Computed values

Formula, Case, Method, Remark, Result
fluorine-assisted abstraction CH3OH* + F* → CH3O* + HF* on Mo(110) precovered with 10.7 F per nm², 1.12 nm² cell, harmonic transition-state theory on rev-vdW-DF2, "this method missed its lab check on clean surfaces' barriers; the layer rearranges into a lower form than its reference; the layer rearranges into a higher form than its reference, and a lower one may exist; the layer has a lower arrangement that the search missed", "log10 of the forward rate constant in s⁻¹ (200 °C, per site at unit coverages) 10.6; log10 of the forward rate constant in s⁻¹ (300 °C, per site at unit coverages) 11.1; log10 of the forward rate constant in s⁻¹ (400 °C, per site at unit coverages) 11.5"
dissociation of adsorbed NHN into adsorbed NH and N on Ru(10-11), -, harmonic transition-state theory on rev-vdW-DF2, this method missed its lab check on barriers, "log10 of the forward rate constant in s⁻¹ (200 °C) 8.4; log10 of the forward rate constant in s⁻¹ (300 °C) 9.3; log10 of the forward rate constant in s⁻¹ (400 °C) 9.9; log10 of the backward rate constant in s⁻¹ (300 °C, per site at unit coverages) -6.4"